Calculated properties

When the reaction Mo((CH3)3CN)2Cl2* + SiH3* → Mo((CH3)3CN)2Cl* + SiH3Cl* on Mo(110) is calculated with RPBE//rev-vdW-DF2 (remark: this method puts whole depositions too far uphill), the reaction energy (each species adsorbed separately) is 0.62 eV. We ran optB88-vdW//rev-vdW-DF2 on the reaction Ru(cyclo[C(CH2CH3)CCHCHCH])(dmpd)* → Ru(dmpd)* + cyclo[C(CH2CH3)CCHCHCH]* on Ru(10-15) (dmpd: 2,4-dimethylpentadienyl) (remark: this method puts whole depositions too far uphill) and found that its reaction energy (each species adsorbed separately) is -0.42 eV. We ran rev-vdW-DF2//r2SCAN+rVV10 on the reaction C6H4N3* + H2O → benzotriazole + OH* at a full inhibitor layer of benzotriazole (bound by benzotriazole + NH2* → C6H4N3* + NH3; 3.4 per nm²) on a-Si3N4 slab terminated by NH2 (4.3 nm⁻²) and NH (4.3 nm⁻²) (1.16 nm² surface unit cell) (remark: r2SCAN+rVV10 missed its lab check on layers' densities and losses; its edge-sharing tetrahedra may be unusually reactive; one patch of a glass that a learned potential made; the slab has a lower form) and found that its reaction energy (from the separated reactants to the adsorbed products) is -0.65 eV, its reaction energy (from the separated reactants to the separated products) is -0.32 eV and its desorption energy of the gaseous product is 0.34 eV. We ran optB88-vdW//r2SCAN+rVV10 on the reaction OH* + aniline → NHPh* + H2O on OH-terminated wurtzite ZnO(0001) with a bridging hydroxyl density of 5.6 nm⁻² (1.08 nm² surface unit cell) (remark: not checked against measurements; the polar slab has an unscreened field) and found that its reaction energy (from the separated reactants to the adsorbed products) is -1.18 eV, its reaction energy (from the separated reactants to the separated products) is -0.21 eV and its desorption energy of the gaseous product is 0.96 eV. When *CH2C + *O → *CHC + *OH on Rh(111) is calculated with r2SCAN+rVV10//rev-vdW-DF2 (remark: not checked against measurements; the slab's lower magnetic state isn't used), the reaction energy (each species adsorbed separately) is 0.53 eV. We ran RPBE//rev-vdW-DF2 on the reaction Zn(Me-amd)* → Zn* + Me-amd* on Ir(111) (Me-amd: N,N'-dimethylacetamidinate) (remark: this method puts whole depositions too far uphill) and found that its reaction energy (each species adsorbed separately) is -0.46 eV. We ran r2SCAN+rVV10//rev-vdW-DF2 on the decomposition of surface-bound CHC to surface-bound C2 and hydrogen adatom on Co(0001) (remark: not checked against measurements) and found that its reaction energy (each species adsorbed separately) is 0.34 eV. When dissociation of adsorbed AlH2Cl into AlH2* and Cl* on Al-terminated Al3Ti(110) is calculated with RPBE//rev-vdW-DF2 (remark: this method puts whole depositions too far uphill), the reaction energy (each species adsorbed separately) is 0.34 eV. When ScHCl2* → ScCl2* + H* on Al/Sc-terminated Al3Sc(111) is calculated with RPBE//rev-vdW-DF2 (remark: this method puts whole depositions too far uphill), the reaction energy (each species adsorbed separately) is -0.15 eV. We ran optB88-vdW//r2SCAN+rVV10 on the reaction OH* + FC6H4NH2 → C6H5FN* + H2O on amorphous HfO2 with 6.7×10¹⁴ OH/cm² (1.19 nm² surface unit cell) (remark: not checked against measurements; one patch of a glass that a learned potential made) and found that its reaction energy (from the separated reactants to the adsorbed products) is -0.40 eV, its reaction energy (from the separated reactants to the separated products) is 0.52 eV, its reaction energy (from the separated reactants to the separated products, with the surface annealed) is 0.24 eV and its desorption energy of the gaseous product is 0.92 eV. When the reaction Hf(NMe2)4 → C8H23HfN4* + H* (by C-H scission; Hf(NMe2)4 = tetrakis(dimethylamido)hafnium) at a full inhibitor layer of methanesulfonic acid (bound by MeSO3H → CH3SO3* + ½ H2; 5.4 per nm²), less one molecule per cell, on bare Cu(111) (1.48 nm² cell) is calculated with optB88-vdW//r2SCAN+rVV10 (remark: not checked against measurements; the inhibitors move aside, over an unknown barrier; the reference layer relaxed to a lower form), the reaction energy (from the separated reactants to the adsorbed products) is -2.00 eV. We ran r2SCAN on r2SCAN+rVV10 geometries on the reaction Si-CH3 + HBr → Si-Br + CH4 of one molecule with one Si-CH3 bond in hydrogenated amorphous silicon carbonitride (SiCN:H) with 39% H (modelled as Si36N22C28H54) (at one 1.87 Å bond picked as typical, with the attacked Si bonded to 1 H and 3 C, and the leaving C to 3 H and 1 Si at angles of 105°, 113° and 114° to the bond) (remark: the same calculation in r2SCAN+rVV10 missed its lab check on reaction energies; the glass is a bond-switching model) and found that its reaction energy (from the free gas and the empty glass, with the by-product removed to the gas, negative if favourable) is -1.17 eV. We ran RPBE//r2SCAN+rVV10 on the reaction O-H* + O-HfCl3* → (O)2HfCl2* + HCl (later ligand exchange; following O-H* + HfCl4 → O-HfCl3* + HCl; the grafted Hf is bonded to one O and one OH of the surface) on α-cristobalite SiO2(101) with 4.9 single silanols per nm² (1.63 nm² cell) (remark: not checked against measurements) and found that its reaction energy (to the separated products) is 0.22 eV, its reaction energy (to the adsorbed products, before desorption) is 0.36 eV and its desorption energy of the gaseous product is -0.13 eV. We ran RPBE//rev-vdW-DF2 on the reaction SiF* → F* + Si* on Si/Ti-terminated C54-TiSi2(131) (axes a < b < c) (remark: not checked against measurements) and found that its reaction energy (each species adsorbed separately) is -0.87 eV. We ran r2SCAN+rVV10 on the reaction Si-F + NH3 → Si-NH2 + HF of one molecule with one Si-F bond in fluorosilicate glass (SiOF) with 7% F (modelled as Si36F8O68) (at one 1.58 Å bond picked for a low product, with the attacked Si bonded to 1 F and 3 O, and the leaving F to 1 Si) (remark: this method missed its lab check on reaction energies; the glass is a bond-switching model) and found that its reaction energy (from the free gas and the empty glass, with the by-product removed to the gas, negative if favourable) is 0.70 eV. We ran RPBE//rev-vdW-DF2 on splitting of chemisorbed CH2NH into adsorbed CH2N and a hydrogen adatom on Al-terminated θ-CuAl2(001) (remark: not checked against measurements) and found that its reaction energy (each species adsorbed separately) is 0.55 eV. When the reaction O-H* + MoCl5 → O-MoCl4* + HCl on hydroxylated m-ZrO2(-111) surface (4.5 bridging OH/nm²) (1.33 nm² surface unit cell) is calculated with optB88-vdW//r2SCAN+rVV10 (remark: not checked against measurements), the reaction energy (from the separated reactants to the adsorbed products) is -3.06 eV, the reaction energy (from the separated reactants to the separated products) is -2.45 eV and the desorption energy of the gaseous product is 0.61 eV. When the elementary step CH2C(CH)CH2* → CH2CCH2* + CH* on IrAl(110) with mixed Al/Ir termination is calculated with optB88-vdW//rev-vdW-DF2 (remark: not checked against measurements), the reaction energy (each species adsorbed separately) is 0.28 eV. We ran r2SCAN+rVV10 on the reaction Si-O + HF → Si-F + H-O of one molecule with one Si-O bond in PSG with a 1:8 P:Si atomic ratio (modeled as Si32P4O74) (search over bonds of this kind, lowest result) (remark: this method missed its lab check on reaction energies; the glass is a bond-switching model) and found that its reaction energy (from the free gas and the empty glass, negative if favourable) is -1.00 eV. We ran rev-vdW-DF2 on dissociation of adsorbed CH3CH2CH2CH2 into CH3CH2CH2CH* and H* on Al-terminated RuAl(100) (remark: not checked against measurements) and found that its reaction energy (each species adsorbed separately) is 0.82 eV. We ran HSE06-D3(BJ)//r2SCAN+rVV10 on the reaction CH3* + H* → CH4(g) (recombinative desorption) at two neighbouring top atoms (Si-CH3 and Si-H) on H-terminated Si(111) (except at the reaction site) (1.15 nm² surface cell) (remark: not checked against measurements; a state with two lone dangling bonds may have a lower, spin-polarized form) and found that its reaction energy (to the separated products) is 2.13 eV, its reaction energy (to the adsorbed products, before desorption) is 1.99 eV and its desorption energy of the gaseous product is 0.13 eV. When the surface reaction CHCHCH_ads → C2H2_ads + CH_ads on TaSi2(10-12), Si termination is calculated with RPBE//rev-vdW-DF2 (remark: not checked against measurements), the reaction energy (each species adsorbed separately) is 0.34 eV. When the reaction MoCl5 → MoCl4* + Cl* at a full inhibitor layer of aniline (bound by aniline + OH* → C6H6N* + H2O; 3.6 per nm²) on w-CoO(0001) with a bridging OH density of 5.7 × 10¹⁴ cm⁻² (Co native oxide model) (1.40 nm² surface unit cell) is calculated with optB88-vdW//r2SCAN+rVV10 (remark: not checked against measurements; other bonds change too; this method nearly closes the oxide's gap), the reaction energy (from the separated reactants to the adsorbed products) is -2.63 eV. When the reaction Al(CH3CH(CH2)CH3)3F* → Al(CH3CH(CH2)CH3)2F* + CH3CH(CH2)CH3* on Al-terminated γ-TiAl(110) is calculated with RPBE//rev-vdW-DF2 (remark: this method puts whole depositions too far uphill), the reaction energy (each species adsorbed separately) is -0.18 eV. When the reaction I* + H* → HI(g) (recombinative desorption) at the two atoms of one dimer (Ge-I and Ge-H) on otherwise clean Si(001)-(2×1) surface (surface cell area 2.36 nm²) is calculated with r2SCAN+rVV10 (remark: not checked against measurements), the reaction energy (to the separated products) is 2.31 eV, the reaction energy (to the adsorbed products, before desorption) is 1.73 eV and the desorption energy of the gaseous product is 0.57 eV. When the reaction (EtCp)* → cyclo[C(CHCH3)CHCHCHCH]* + H* on Al/Co-terminated CoAl(110) is calculated with rev-vdW-DF2 (remark: not checked against measurements), the reaction energy (each species adsorbed separately) is -0.46 eV. When the reaction Cl* + H* → HCl(g) (recombinative desorption) at neighbouring atoms of two dimers in one row (Ge-Cl and Ge-H) on otherwise clean Ge(001)-2×1, with one C atom as the first atom's partner in its dimer (2.56 nm² cell) is calculated with rev-vdW-DF2//r2SCAN+rVV10 (remark: not checked against measurements; its electronic state is in doubt), the reaction energy (to the separated products) is 1.27 eV and the reaction energy (to the adsorbed products, before desorption) is 1.17 eV. We ran r2SCAN on r2SCAN+rVV10 geometries on the reaction Si-O + HCl → Si-Cl + H-O of one molecule with one Si-O bond in organosilicate glass (SiCOH) with one methyl group to three Si (modelled as Si30C10O55H30) (at one 1.62 Å bond picked as typical, with the attacked Si bonded to 4 O, and the leaving O to 2 Si at an angle of 137° to the bond) (remark: the same calculation in r2SCAN+rVV10 missed its lab check on reaction energies; the glass is a bond-switching model) and found that its reaction energy (from the free gas and the empty glass, negative if favourable) is 1.32 eV. When the reaction Mg (adatom) + In (top layer) → Mg (top layer) + In (adatom) (an adatom's exchange into the top layer) on clean InP(110) surface (surface cell area 1.47 nm²) is calculated with r2SCAN+rVV10 (remark: not checked against measurements), the reaction energy is -0.72 eV. We ran optB88-vdW//rev-vdW-DF2 on surface decomposition of SiH2I2* to SiH2I* + I* on the Si termination of tetragonal-phase MoSi2(112) (remark: not checked against measurements) and found that its reaction energy (each species adsorbed separately) is -1.35 eV. When the etch step HF(g) → F (on 1 Ti) + H (on 1 N) (HF splitting its H-F bond, starting over Ti and N) on (100)-oriented TiN with a clean surface (surface unit cell of 1.16 nm²) is calculated with RPBE//r2SCAN+rVV10 (remark: not checked against measurements), the reaction energy (from the separated reactants to the product) is -0.73 eV. We ran r2SCAN+rVV10 on the reaction O-H* + Si2Cl6 → O-Si(SiCl3)Cl2* + HCl (first ligand exchange; SiCl3 = trichlorosilyl) on hydroxylated α-Al2O3(0001), with 15.3 bridging OH per nm² (1.37 nm² cell) (remark: not checked against measurements; other bonds change too) and found that its reaction energy (from the separated reactants to the separated products) is -0.56 eV, its reaction energy (from the separated reactants to the adsorbed products, before desorption) is -1.27 eV and its desorption energy of the gaseous product is 0.72 eV.